Q: What does rev-vdW-DF2//r²SCAN+rVV10 give for the reaction HfCl4 → HfCl3* + Cl* at a full inhibitor layer of aniline (bound by aniline → C6H6N* + ½ H2; 3.4 per nm²), less one molecule per cell, on clean WC(0001) (W-terminated) (0.88 nm² cell) (remark: not checked against measurements; the layer has a lower form)?
A: The ΔE, separated reactants → adsorbed products is -2.34 eV.

Q: What does r²SCAN+rVV10 give for RuO4 adsorbed on a full inhibitor layer of butyl(dimethylamino)dimethylsilane (bound by SiMe2(nBu)(NMe2) → SiC8H20N* + ½ H2; 1.3 per nm²), less one molecule per cell, on bare Cu(111) (1.48 nm² cell) (remark: a better pose may have been missed)?
A: The minimum O(molecule)–Cu(surface) distance is 1.97 angstrom, the vertical distance of the precursor's Ru above the undisturbed layer's highest heavy atom is -2.2 angstrom and the net Bader charge of the adsorbed molecule is -2.07 e.

Q: What does transition-state theory on rev-vdW-DF2//r²SCAN+rVV10 give for the reaction [C4H6O2]H* + RuO4 → [C4H6O2]ORuO2(OH)* at a full inhibitor layer of butanoic acid (bound by nPrCOOH → C4H7O2* + ½ H2; 5.6 per nm²) on TiN(100) (clean surface) (1.78 nm² cell, gas at 10 Pa) (remark: not checked against measurements; an unconfirmed saddle; each molecule is taken to wait as the bound ion; its electronic state is in doubt; the adsorbed precursor is ionized, so this holds only at about one per cell; the product can fall back, so it assumes a further step that takes 1 s; with estimated vibrations)?
A: The log10 of the site-normalised net rate (s⁻¹) at 150 °C, parallel reactions not considered is -7.1, the log10 of the site-normalised net rate (s⁻¹) at 250 °C, parallel reactions not considered is -6.8 and the log10 of the site-normalised net rate (s⁻¹) at 350 °C, parallel reactions not considered is -7.8.

Q: What does rev-vdW-DF2//r²SCAN+rVV10 give for the reaction C2F3O2* + H2O → CF3COOH + OH* at a full inhibitor layer of CF3COOH (bound by CF3COOH + OH* → C2O2F3* + H2O; 4.2 per nm²) on amorphous HfO2 with 6.7 OH per nm² (1.19 nm² cell) (remark: r2SCAN+rVV10 missed its lab check on layers' densities and losses; a higher saddle may lie on the way; one patch of a glass that a learned potential made)?
A: The ΔE‡ (from the adsorbed state) is 1.55 eV and the ETS relative to the separated reactants is 0.46 eV.

Task: estimate the transition-state theory on r²SCAN+rVV10 result for the reaction Mo(cht)(CO)3 → C10H7MoO3* + H* (by C-H scission; Mo(cht)(CO)3 = tricarbonyl(cycloheptatriene)molybdenum) at a full inhibitor layer of butanal (bound by butanal → C4H7O* + ½ H2; 4.0 per nm²), less one molecule per cell, on bare (110) face of tungsten (1.48 nm² cell, gas at 10 Pa) (remark: not checked against measurements; assumes that the H is carried off; no path to this product was searched; the inhibitors move aside, over an unknown barrier; with estimated vibrations).
Answer: log10 of the site-normalised net rate (s⁻¹) at 150 °C, parallel reactions not considered -24.1, log10 of the site-normalised net rate (s⁻¹) at 250 °C, parallel reactions not considered -17.0 and log10 of the site-normalised net rate (s⁻¹) at 350 °C, parallel reactions not considered -12.2

Q: What does r²SCAN+rVV10 give for the reaction O-H* + Y(MeCp)3 → O-Y(MeCp)2* + MeCpH (Y(MeCp)3 = tris(methylcyclopentadienyl)yttrium) at a full inhibitor layer of (dimethylamino)trimethylsilane (bound by SiMe3(NMe2) + H* → SiC3H9* + C2H7N; 2.8 per nm²) on a-SiO2 slab with 4.1 surface OH per nm² (1.45 nm² cell) (remark: not checked against measurements; a product has no bond to the surface, and might desorb; a spectator ligand has slipped on or left its metal; one patch of a glass that a learned potential made; other bonds change too; the slab has a lower form)?
A: The ΔE, separated reactants → adsorbed products is 1.86 eV and the reaction energy from the separated reactants to the separated products is 2.33 eV.

Q: What does transition-state theory on optB88-vdW//r²SCAN+rVV10 give for the reaction Ru(tmm)(CO)3 → Ru(tmm)(CO)3* (between the inhibitors; Ru(tmm)(CO)3 = tricarbonyl(trimethylenemethane)ruthenium) at a full inhibitor layer of (3-aminopropyl)triethoxysilane (bound by APTES → SiC9H22NO3* + ½ H2; 1.3 per nm²) on bare Ru(0001) (1.57 nm² cell, gas at 10 Pa) (remark: not checked against measurements; from a constrained structure, not a true saddle; the top may be a constrained point on the way into the layer; with estimated vibrations)?
A: The log10 of the surface reaction rate constant relative to the adsorbed state, k in s⁻¹, T = 250 °C is 7.1.

Task: estimate the r²SCAN+rVV10 result for the reaction Ru(dmbd)(CO)3 → RuC9H10O3* (in which its C bonds to the surface's O; Ru(dmbd)(CO)3 = tricarbonyl(2,3-dimethylbutadiene)ruthenium) on unpassivated a-Al2O3 slab without adsorbates (1.11 nm² cell) (remark: this method missed its lab check on barriers; one patch of a glass that a learned potential made).
Answer: ΔE‡ (from the adsorbed state) 0.48 eV and ETS relative to the separated reactants -0.77 eV

Q: What does transition-state theory on optB88-vdW//r²SCAN+rVV10 give for the reaction Ru(tmm)(CO)3 → C7H5O3Ru* + H* (by C-H scission, on the surface's metal atoms; Ru(tmm)(CO)3 = tricarbonyl(trimethylenemethane)ruthenium) on (110) face of molybdenum with a half monolayer of atomic oxygen adsorbed in threefold hollow positions (2×1 periodicity) (1.12 nm² cell, gas at 10 Pa) (remark: r2SCAN+rVV10 missed its lab check on sticking probabilities; a lower, reacted state exists; assumes that the H is carried off; the saddle may be that of another motion)?
A: The log10 of the site-normalised net rate (s⁻¹) at 150 °C, parallel reactions not considered is -2.2, the log10 of the site-normalised net rate (s⁻¹) at 250 °C, parallel reactions not considered is -1.9, the log10 of the site-normalised net rate (s⁻¹) at 350 °C, parallel reactions not considered is -1.7 and the log10 of the site-normalised net rate (s⁻¹) at 450 °C, parallel reactions not considered is -1.6.

Task: estimate the transition-state theory on HSE06-D3(BJ)//r²SCAN+rVV10 result for the reaction N-H* + Ru(EtCp)2 → N-Ru(EtCp)* + EtCpH (Ru(EtCp)2 = bis(ethylcyclopentadienyl)ruthenium) at a full inhibitor layer of 1,2-ethanedithiol (bound by ethanedithiol + NH2* → C2H5S2* + NH3; 3.4 per nm²), less one molecule per cell, on a-Si3N4 surface bearing 4.3 NH2 groups and 4.3 NH groups per nm² (1.16 nm² cell, gas at 10 Pa) (remark: not checked against measurements; a lower path may exist; an unconfirmed saddle; its edge-sharing tetrahedra may be unusually reactive; one patch of a glass that a learned potential made; the reference layer relaxed to a lower form; the slab has a lower form; with estimated vibrations).
Answer: log10 of the surface reaction rate constant relative to the adsorbed state, k in s⁻¹, T = 250 °C -15.3

Q: What does transition-state theory on r²SCAN+rVV10 give for MoCl5 adsorbed on Si(100)-(2×1):NH2,H (one pair per dimer, NH2 confined to one side of the dimer row) (1.18 nm² cell, gas at 10 Pa) (remark: not checked against measurements; includes a rearrangement of the surface; the adsorbed molecule has a nearly broken bond)?
A: The log10(equilibrium coverage) of the molecularly adsorbed species at 250 °C, as a fraction of sites and with reactions neglected is 0.0.